[PBE0] Al₂B₆N₅P₃ [P3m1], -1.5% biaxial strain in the (0001) plane: calculated E_gap = 1.37 eV
[DFT-LDA] calcite CaCO3 [R-3c], at 4 GPa: calculated E_gap = 4.99 eV
[HSEsol] wurtsalt ZnZrN₂ [P3m1]: calculated E_gap = 3.15 eV
[hybrid DFT (HSE06)] LuBiO₃ [R3̄], at 8 GPa: calculated E_gap = 3.63 eV
[hybrid DFT (HSE06)] TiSn₂SSe₅ [P3m1]: calculated E_gap = 0.65 eV
[hybrid DFT (HSE06)] Ti₆CSb₂ [P6̄2m]: calculated E_gap = 0.00 eV
[hybrid DFT (HSE06)] MgScNO [P4/mmm], at 6 GPa: calculated E_gap = 1.97 eV
[DFT (PBEsol)] HfNi₅ [Cmmm], on the lattice of HfPd5: calculated E_gap = 0.00 eV
[hybrid DFT (HSE06)] KAg3ZrSe4 [P-43m], +1.6% uniaxial strain along [110], other dimensions held: calculated E_gap = 2.07 eV
[revM06] CaMgTe₂ [P4/mmm]: calculated E_gap = 2.21 eV
[DD-r2SCANH] ordered Sc₀.₃₇₅In₀.₃₇₅Ga₀.₂₅N [P2/m], -2.4% biaxial strain in the (010) plane: calculated E_gap = 2.62 eV
[SCAN] half-Heusler ScPtBi: calculated E_gap = 0.00 eV
[hybrid DFT (HSE06)] La2OS2 [Ibam]: calculated E_gap = 1.89 eV
[HSE12] Hf2Nb2N3 [Imm2], on the lattice of Hf2W2N3: calculated E_gap = 0.00 eV
[DD-r2SCANH] BeZnSeTe [Pmm2], +1.5% uniaxial strain along [001]: calculated E_gap = 2.60 eV
[hybrid DFT (HSE06)] GaNbO₄ [C2/m], +0.75% biaxial strain in the (001) plane: calculated E_gap = 5.10 eV
[B1WC] ordered Hf₀.₅Ti₁.₅GeC₃ [P3m1]: calculated E_gap = 1.70 eV
[GLLB-SC] InAl2N3 [P-3m1], +2% uniaxial strain along [1-100]: calculated E_gap = 3.99 eV
[hybrid DFT (HSE06)] Sr₂InNbO₆ [Fm3̄m]: calculated E_gap = 5.25 eV
[hybrid DFT (HSE06)] ordered Mg₀.₅Hg₀.₅S [C2/m]: calculated E_gap = 2.62 eV
[SCAN] CaCoGeSi₂ [I4mm]: calculated E_gap = 0.00 eV
[DFT (r2SCAN)] Ca2HfNbN4 [P2/m]: calculated E_gap = 0.00 eV
[DD-r2SCANH] KCaBr₃ [Cmcm], -2.25% biaxial strain in the (001) plane: calculated E_gap = 7.44 eV
[rev-vdW-DF2] ordered VSe₀.₇₅S₁.₂₅ [Cm]: calculated E_gap = 0.00 eV